Calculated properties

## scandium titanium silicide (ScTiSi) (P4/nmm), (001)-oriented surface, slab thickness = 7.2 Å
r²SCAN results
workfunction: 3.1 eV

## uranium manganese oxide (UMnO<sub>4</sub>) (Imma), neutral antisite manganese on the uranium sublattice (MnU), 24-atom host supercell
TASK results
total spin moment m<sub>s</sub> of the cell: 21 μ_B
largest local magnetic moment (spin contribution): 4.066 μ_B

## MgIn<sub>2</sub> intermetallic (P-62m), (10-10)-oriented surface, slab thickness = 14.5 Å
r²SCAN results
remark: doubtful
electronic density of states near the Fermi level (within about 0.2 eV): 0.474 states/eV per atom

## barium iridium phosphide (BaIrP) (Cmce), (001)-oriented surface, slab thickness = 7.7 Å
HSE06 results
remark: doubtful: it includes the strain energy of another functional's geometry
surface formation energy: 1.4 J m⁻²

## In<sub>2</sub>Ga<sub>3</sub>AsSb<sub>4</sub> (R3m), (11-20)-oriented surface, slab thickness = 8.8 Å
PBEsol results
surface formation energy: 0.5 J m⁻²

## B1 CaSe
r²SCAN results
calculated E<sub>gap</sub>: 2.5 eV
lab value: band gap = 3.85 eV (NaCl structure, 2 K, indirect, X-Gamma)

## CaAg<sub>2</sub>SiSe<sub>4</sub> (I222), (100)-oriented surface, slab thickness = 7.0 Å
HISS results
remark: doubtful: the cells may differ in a second way, such as a distortion that only some of them made, so their differences needn't come from the stated change
calculated E<sub>gap</sub>: 2.5 eV

## Y<sub>5</sub>NiAu<sub>4</sub> intermetallic (P4/mmm), (101)-oriented surface, slab thickness = 6.9 Å
PBEsol results
calculated E<sub>gap</sub>: 0.0 eV